Calculated properties

crystal & space group & functional & calculated band-gap energy [eV] \\
\hline
HfZrSi2Se2 & #74 & DFT-PBEsol & 0.00 \\